At the RPBE on rescaled r²SCAN geometries level, a freestanding [10-10]-oriented nanowire, 0.99 nm in diameter, of N1 Ta1 in P-6m2 (wire stoichiometry Ta18N18, 36-atom 1D unit cell, alternative spin state, summed moment 0.38 μB/cell, max. local moment 0.37 μB) shows an energy per 36-atom cell relative to the spin state with moments of up to 0.37 μB summing to 0.56 μB of 0.010 eV.